First-principles data

| crystal | space group | system | method | remark | result |
|---|---|---|---|---|---|
| Ti2Ag | I4/mmm, #139 | silicon dopant on a silver site (SiAg), 1/9 substitution | HSE12s | - | near-Fermi-level density of states (DOS, window half-width ≈ 0.4 eV) 0.513 states/eV per atom |
| BaCa2MgSi2O8 | P-3, #147 | silver dopant on a calcium site (AgCa), 1/6 substitution | PBEsol+D3(BJ) | - | computed widest DOS gap near the Fermi level E_F 4.214 eV; computed HOMO-LUMO gap 0.000 eV |
| Cs2CuAuCl6 | I4/mmm, #139 | (100) surface, 10.7 Å thick film | optB88-vdW | doubtful: it includes the strain energy of another functional's geometry | E_surf 0.26 J m-2 |
| Fe2PtNi | R-3m, #166 | (10-10) surface, 6.0 Å thick film | PBEsol | - | mean nearest-neighbour distance 2.438 angstrom; film thickness t from the outermost nuclear positions 6.085 angstrom; shortest interatomic distance 2.335 angstrom |